First-principles data

## tetragonal BaRu2SiP (space group I4mm, #107)
DFT-PBEsol results
density of states within about 0.2 eV of the Fermi level: 0.401 states/eV per atom
shear modulus (Hill average): 58.45 GPa
Young's modulus (Hill average): 141.7 GPa
elastic constant C11: 204.5 GPa
elastic constant C12: 89.17 GPa
elastic constant C13: 47.27 GPa